{"formula": "HgCdSeTe (11-20)", "sg": "P3m1", "case": "film thickness 4.5 Å", "xc": "HSEsol", "calculated smallest direct gap [eV]": 2.543}
{"formula": "Sn3S2Se4", "sg": "C2/m", "case": "two-dimensional structure, 1 ML", "xc": "GLLB-SC", "calculated smallest direct gap [eV]": 2.245}
{"formula": "Al3Ga2NP4 (010)", "sg": "Cm", "case": "film thickness 3.7 Å", "xc": "PBE", "calculated smallest direct gap [eV]": 2.357}
{"formula": "NbScN2Br2", "sg": "Pmm2", "case": "two-dimensional structure, 1 ML", "xc": "HSE06", "calculated smallest direct gap [eV]": 1.790}